the gas-phase protolysis TiI4 + (CH3)3CNH2 → Ti((CH3)3CNH)I3 + HI | transition-state theory with Eckart tunneling on r2SCAN-D4//ωB97X-D3(BJ) (remark: the same calculation in ωB97M-V missed its lab check on rates) | log10 of the rate constant in cm³ molecule⁻¹ s⁻¹ (100 °C, high-pressure limit): -19.9 | log10 of the rate constant in cm³ molecule⁻¹ s⁻¹ (200 °C, high-pressure limit): -18.8 | log10 of the rate constant in cm³ molecule⁻¹ s⁻¹ (300 °C, high-pressure limit): -18.1 | log10 of the rate constant in cm³ molecule⁻¹ s⁻¹ (400 °C, high-pressure limit): -17.6
glassy Si$_{2}$N$_{2}$O, reaction Si-N + H2O → Si-OH + H-N of one molecule with one Si-N bond, single reaction site picked for a low TS: breaking bond 1.79 Å, first shell of attacked Si 4 N, first shell of leaving N 3 Si, angles to the bond at leaving atom 93° and 156° | rev-vdW-DF2 on r2SCAN+rVV10 geometries (remark: barely checked against measurements; a learned potential made the glass; probably about 0.2 eV too low, to judge by coupled cluster on molecules) | transition-state energy (relative to the free gas and the empty glass): 0.13 eV | activation barrier (from the molecule's lowest state beside the bond): 0.50 eV
beta-Si$_{3}$N$_{4}$, rhenium at the silicon position (Re$_\text{Si}$), μ$_{tot}$(q = -2) = 1 μB, μ$_{tot}$(q = -3) = 0 μB | DD-r2SCAN (remark: one charge is never the lowest (negative U)) | mass-weighted displacement ΔQ between the charge states (-2/-3): 2.11 amu^½ Å | largest displacement of an atom between the charge states (-2/-3): 0.14 Å
CH$_{3}$CH$_{2}$CH$_{2}$ adsorbed on the Al/Ni termination of NiAl(110) | rev-vdW-DF2 | shortest bond from adsorbate C to surface Al: 2.09 Å | shortest bond from adsorbate C to surface Ni: 2.36 Å | longest C-C bond length within the adsorbate: 1.54 Å
cubic Al (space group Fm$\bar{3}$m, #225), interstitial hydrogen atom (H$_\text{i}$), ground-state configuration, H adjacent to 4 Al, H$_{2}$ gas as the H reservoir | r2SCAN meta-GGA | solution energy (without zero-point energy): 0.84 eV | solution energy (with zero-point energy): 0.88 eV
Al,Ti-codoped polar orthorhombic (Pca2_1) HfO$_{2}$ with Al on 12.5% and Ti on 6.25% of the cation sites and compensating vacancies on 3.12% of the O sites, zero stress, one Hf$_{26}$Al$_{4}$Ti$_{2}$O$_{62}$ special quasirandom structure (SQS) | HSE06 hybrid DFT (remark: not checked against measurements; the polar phase is strongly distorted) | calculated band gap (counting any defect levels): 4.69 eV
the gas-phase dissociative electron attachment e⁻ + ZrCl3(OiPr) → ZrCl3 + OiPr⁻ | B2GP-PLYP-D3(BJ)//ωB97X-D3(BJ) (remark: not checked against measurements) | thermochemical threshold energy at 0 K: 3.48 eV
pair of neutral He and S atoms in vacuum, lowest electronic state found, relative to the separated-atom limit | scalar-relativistic ωB97M-V (remark: not checked against measurements) | interaction energy (0.25 Å apart): 536.5 eV | interaction energy (0.3 Å apart): 383.0 eV | interaction energy (0.35 Å apart): 281.2 eV | interaction energy (0.4 Å apart): 208.2 eV | interaction energy (0.45 Å apart): 154.4 eV | interaction energy (0.5 Å apart): 114.7 eV
SiO$_{2}$(101) (α-cristobalite, single SiOH: 4.9 nm⁻²), C atom (in a molecule with no bond to the surface; bonded to 3 H and N; one of 2 alike) of intact adsorbed HNMe2, at a coverage of 0.61/nm² | PBEsol ΔSCF on r2SCAN+rVV10 geometries (remark: not checked against measurements) | core-level C 1s binding-energy shift (relative to C bonded to 3 H and N in gaseous HNMe2): -0.13 eV
gas-phase dissociative ionization e⁻ + MgCpBr → MgCp⁺ + Br + 2 e⁻ | ωB97M-V//ωB97X-D3(BJ) (remark: not checked against measurements) | thermochemical threshold energy at 0 K: 10.74 eV
Zn/Ta co-substituted wurtzite GaN with cation-site fractions of 16.7% Zn and 8.33% Ta, fully relaxed, single Ga$_{36}$Zn$_{8}$Ta$_{4}$N$_{48}$ SQS, single domain | r2SCAN meta-GGA (remark: not checked against measurements) | elastic constant C11: 317 GPa | elastic constant C12: 129 GPa | elastic constant C13: 101 GPa | elastic constant C33: 338 GPa | elastic constant C44: 83 GPa
aqueous reaction Si(NH2)3-NHSi(OH)3 + HF2⁻ (Si–N scission, SiN_x cluster model), 3 additional explicit H₂O, etchant at 1 mol L⁻¹, associative reaction path | ωB97M-V/SMD//B3LYP-D4 (remark: this method missed its lab check) | Gibbs energy of the third intermediate relative to the separated reactants (adduct, 25 °C): -5.2 kJ/mol | Gibbs energy of the fourth transition state relative to the separated reactants (Si-N breaks, 25 °C): -2.2 kJ/mol | Gibbs energy of the product complex relative to the separated reactants (25 °C): -58.0 kJ/mol
Ge(111) with a single hydrogen atom chemisorbed on each first-layer germanium atom, etch step (*Ge)3GeH + H2O(g) → (*Ge)2GeH(OH) + *GeH (H2O breaking the Ge-Ge back bond), 1.25 nm² supercell | rev-vdW-DF2//r2SCAN+rVV10 (remark: not checked against measurements) | adsorption energy before reaction (negative if bound): -0.11 eV | reaction energy (from the separated reactants to the product): 0.91 eV
a-In-Zn-O (cation ratio In:Zn = 5:1), In atom (bonded to 6 O; to 5 O without the defect; 3.64 Å from the defect) at an O vacancy (charge +2; the missing O was bonded to 3 In and 1 Zn; nearest metals Zn at 2.5 Å, In at 2.6 Å, In at 2.7 Å, In at 2.7 Å and In at 3.0 Å) | r2SCAN meta-GGA (remark: such values missed their lab check, which had only other elements; a learned potential made the glass) | quadrupole coupling C_Q of ¹¹⁵In: 144 MHz | field-gradient asymmetry η: 0.70
aqueous cleavage of the B-N bond of B(OH)2-NHB(NH2)2 (a cluster model of boron nitride) by HF with H3O⁺, 3 additional explicit water molecules, 1 M preassociated etchant, associative pathway | ωB97M-V/SMD//B3LYP-D4 (remark: this method missed its lab check) | electronic energy of the reactant complex relative to the separated reactants: -90.7 kJ/mol | electronic energy of the first transition state relative to the separated reactants (B-F forms and H transfer): -64.6 kJ/mol | electronic energy of the first intermediate relative to the separated reactants (adduct): -83.6 kJ/mol | electronic energy of the second transition state relative to the separated reactants (H transfer): -66.0 kJ/mol | electronic energy of the second intermediate relative to the separated reactants (adduct): -107.7 kJ/mol | electronic energy of the third transition state relative to the separated reactants (B-N breaks): -101.6 kJ/mol
monoclinic Ga$_{2}$O$_{3}$, gallium-site vacancy (V$_\text{Ga}$), Ga site with O coordination number 4 and average bond distance 1.84 Å, supercell moment 2 μB for charge -1, 1 μB for charge -2, metastable atomic arrangement for charge -1 | DD-r2SCAN (remark: one charge is never the lowest (negative U); the host also self-traps holes; from an extrapolated curve; such barriers missed their lab check, and real ones can be far lower) | classical capture barrier from the configuration-coordinate curves (hole capture at charge -2): 0.22 eV
monoclinic HfO$_{2}$ (space group P2$_{1}$/c, #14), interstitial copper atom (Cu$_\text{i}$), defect charge +2, electron spin 1/2, point symmetry close to C$_{i}$ | HSE06 hybrid DFT | net spin on all the Cu atoms: 0.64 electrons | net spin on all the Hf atoms: -0.01 electrons | net spin on all the O atoms: 0.37 electrons
MoF$_{5}$* + SiCl$_{3}$* -> MoF$_{4}$* + SiCl$_{3}$F* on Si-terminated tetragonal MoSi$_{2}$ (112) | harmonic transition-state theory on rev-vdW-DF2 (remark: this method missed its lab check on barriers; a lower path, on which other bonds change too, may exist; further bonds break past the saddle) | log10 of the forward rate constant in s⁻¹ (200 °C, per site at unit coverages): 3.7 | log10 of the forward rate constant in s⁻¹ (300 °C, per site at unit coverages): 5.3 | log10 of the forward rate constant in s⁻¹ (400 °C, per site at unit coverages): 6.4 | log10 of the backward rate constant in s⁻¹ (300 °C, per site at unit coverages): 6.8
SiO$_{2}$/strained-Si$_{0.5}$Ge$_{0.5}$(001) (in-plane lattice constant of Si), Ge atom (bonded to 1 B at 2.07 Å, 2 Si at 2.43 to 2.44 Å and 1 Ge at 2.44 Å; bonded to the added B; 2.0 Å into the Si0.5Ge0.5 from the interface) at a Si dangling bond (backed by two Si and one Ge, a centre of the Pb family) with B in place of the Si (charge -1; spin moment 1 μB; 1.1 Å into the Si0.5Ge0.5 from the interface) in a stack | r2SCAN ΔSCF on HSE06 geometries (remark: atoms' shifts narrowly missed their lab check; one small model of the interface; the alloy is an ordered stand-in; the mean of any spin-split line) | core-level Ge 2p binding-energy shift (relative to the same atom without the defect): -0.54 eV
bare Mo(110), full inhibitor layer of C6H6 (bound by C6H6 → C6H5* + ½ H2), 1.54 nm² cell, 2.6 molecules per nm² | r2SCAN+rVV10 | diameter of the widest opening once the most weakly held molecule is removed: 6.1 Å | fraction of the surface covered by the molecules' van der Waals spheres: 0.85 | diameter of the widest opening: 1.6 Å | mean height of the molecules' top atoms above the surface: 2.9 Å
the reaction SiCl2OH* → SiClOH* + Cl* on Si-terminated tetragonal WSi2(112) | r2SCAN+rVV10//rev-vdW-DF2 (remark: not checked against measurements) | reaction energy (each species adsorbed separately): -0.30 eV
pair of neutral Se and Ru atoms in vacuum, CM-frame energies, classical scattering off the repulsive wall of the lowest electronic state found | scalar-relativistic ωB97M-V (remark: not checked against measurements) | momentum-transfer cross section (at 100 eV): 4.45 Å² | momentum-transfer cross section (at 300 eV): 2.89 Å² | momentum-transfer cross section (at 1000 eV): 1.57 Å² | momentum-transfer cross section (at 3000 eV): 0.830 Å²
amorphous InGaZnO4 (cooled at 3 K/ps), O atom (bonded to 1 In and 3 Zn; 3.87 Å from the defect) at an O vacancy holding two H (charge +2; as one H on metal and a hydroxyl; the missing O was bonded to 3 Ga; nearest metals Ga at 1.6 Å, Ga at 2.1 Å, Ga at 2.7 Å, Ga at 2.9 Å and In at 3.4 Å) | r2SCAN meta-GGA (remark: such values missed their lab check; a learned potential made the glass; includes a lasting rearrangement of the glass) | quadrupole coupling C_Q of ¹⁷O: 2.37 MHz | field-gradient asymmetry η: 0.43
amorphous In-Ga-Zn-O (In:Ga:Zn = 1:1:2), H atom (neighbours Ga at 1.60 Å (which has 3 O), In at 2.10 Å (4 O); nearest O at 2.83 and 2.84 Å) at an O vacancy holding one H (charge +1; as H on metal; the missing O was bonded to 1 In, 1 Ga and 1 Zn; nearest metals Ga at 1.6 Å, In at 2.1 Å, Zn at 2.4 Å, Zn at 3.2 Å and Zn at 3.3 Å) | LAK on r2SCAN geometries (remark: such values missed their lab check, which had only other elements; a learned potential made the glass) | quadrupole coupling C_Q of ²H: 0.081 MHz | field-gradient asymmetry η: 0.16
adsorbate-free Ru (0001) facet, surface Ru atom (bonded to 9 Ru, and to C and S of the adsorbate; 0.2 Å above the adsorbate-free surface's top heavy atom) beside reacted thiophene (rearranged), at a coverage of 0.99/nm² | r2SCAN+rVV10 (remark: other products may be lower) | shortest bond length Ru-Ru: 2.66 Å | longest bond length Ru-Ru: 2.83 Å | bond length Ru-C (to the adsorbate): 2.05 Å | bond length Ru-S (to the adsorbate): 2.35 Å
an O vacancy with added NH near the interface of amorphous SiO2 on amorphous InGaZnO4 (model 2), 0.5 Å into the amorphous InGaZnO4 from interface 2 | HSE06 hybrid DFT (remark: one site in one model; not checked against measurements) | binding energy (positive if bound) relative to a free NH radical (charge 0 before and after): 5.73 eV
second transition state in the aqueous cleavage of the Si-H bond of SiH(SiH3)2-H (a cluster model of silicon) by HF2⁻, 1 further explicit water, etchant at 1 mol/L, associative path; at this point: Si-F forms, Si-H breaks and H transfer | B3LYP-D4/C-PCM | Si-H distance (bond to the leaving group): 1.592 Å | magnitude of the imaginary frequency: 166 cm-1
gaseous GaBr3(OMe2), name: tribromo(dimethyl ether)gallium | ωB97M-V without VV10//ωB97X-D3(BJ) | dipole moment: 5.57 D
cubic C (space group Fd$\bar{3}$m, #227), hydrogen–carbon complex (H$_\text{i}$–C$_\text{i}$), charge +1, Cs symmetry, local vibrational mode: the 3rd highest of 6 found about its light atoms, a bend or wag of H across its bond to C | HSE06 at r2SCAN's lattice | harmonic wavenumber: 1838 cm-1
amorphous In-Ga-Zn-O (In:Ga:Zn = 3:1:2), O atom (bonded to 1 In, 1 Ga and 2 Zn; 3.84 Å from the defect) at an O vacancy holding two H (charge +2; as one H on metal and a hydroxyl; the missing O was bonded to 4 In; nearest metals In at 2.0 Å, In at 2.2 Å, In at 2.3 Å, In at 2.5 Å and Ga at 3.5 Å) | HSE06 on r2SCAN geometries (remark: such values missed their lab check; a learned potential made the glass; includes a lasting rearrangement of the glass) | quadrupole coupling C_Q of ¹⁷O: 3.32 MHz
gaseous bis(hexafluoroacetylacetonato)palladium (Pd(hfac)2), C atom (bonded to H and 2 C; one of 2 alike), isolated gas-phase molecule | RPBE ΔSCF on r2SCAN+rVV10 geometries (remark: its lab check passed, but lacked some of these elements) | core-level C 1s binding energy (from the vacuum level, calibrated to one measured line): 291.04 eV | core-level C 1s binding-energy shift (relative to C bonded to 4 H in gaseous CH4): 0.20 eV
Ni$_{2}$Si thermal ALD recipe (first pulse: Ni(CH$_{2}$CHCH$_{2}$)$_{2}$, second pulse: SiH$_{2}$I$_{2}$, substrate: Ni-terminated δ-Ni$_{2}$Si(100), axis convention: b < a < c), doses: 10 Pa for 2 s then 100 Pa for 10 s, with 5 s purges | a mean-field microkinetic model on optB88-vdW//rev-vdW-DF2 (worse than guessing on published processes) (remark: this model missed its lab check; growth from the precursor alone may be false; the precursor already loosens a ligand as it lands; the model has no sink for the precursor's carbon, so any that stays limits growth; some by-products' volatility is assumed; saturation is unsure, as dense layers rebuild the surface; self-limited growth, off the film's composition; the amount may depend on the film's assumed reach; growth that counts as self-limited may still rise with the dose) | net Ni growth per cycle (200 °C): 17 atoms/nm² | net Si growth per cycle (200 °C): 34 atoms/nm²